DFT results

r²SCAN run on antiperovskite MgCo3C (Pm-3m), (100) face finished: adsorption energy of whole NH3 in r2SCAN = -0.85 eV
r²SCAN run on BaCuGa (P2_13), (110) face finished: adsorption energy of whole NH3 in r2SCAN = -0.65 eV
r²SCAN run on HoNbB4 (Pbam), (211) face finished: adsorption energy of whole NH3 in r2SCAN = -1.24 eV
r²SCAN run on Th5As4Se (Immm), (105) surface finished: adsorption energy of whole NH3 in r2SCAN = -1.01 eV
r²SCAN run on Sc3Bi2Se (P63/mmc), (10-10) surface finished: adsorption energy of whole NH3 in r2SCAN = -1.45 eV
r²SCAN run on CrB-type CaSi, (010) face finished: adsorption energy of whole NH3 in r2SCAN = -0.70 eV
r²SCAN run on TiNbAl6 (P4/mmm), (112) surface finished: adsorption energy of whole NH3 in r2SCAN = -1.10 eV
r²SCAN run on MnNiP (P-62m), (11-21) face finished: adsorption energy of whole NH3 in r2SCAN = -1.08 eV
r²SCAN run on Zr5BN4 (I4/m), (001) face finished: adsorption energy of whole NH3 in r2SCAN = -0.81 eV
r²SCAN run on cubic KTaO3, (100) face finished: adsorption energy of whole NH3 in r2SCAN = -0.74 eV
r²SCAN run on Sc5AsS4 (C2/m), (31-2) face finished: adsorption energy of whole NH3 in r2SCAN = -0.91 eV
r²SCAN run on Hf2NiAsP (P6_3/mmc), (0001) face finished: adsorption energy of whole NH3 in r2SCAN = -1.55 eV
r²SCAN run on Re2FeSi (Imm2), (001) face finished: adsorption energy of whole NH3 in r2SCAN = -1.10 eV
r²SCAN run on half-Heusler MgCuSb (F-43m), (110) surface finished: adsorption energy of whole NH3 in r2SCAN = -1.00 eV
r²SCAN run on Ba5In2Sb6 (Pbam), (041) face finished: adsorption energy of whole NH3 in r2SCAN = -0.79 eV
r²SCAN run on Y3SnSe2 (C2/m), (131) face finished: adsorption energy of whole NH3 in r2SCAN = -1.05 eV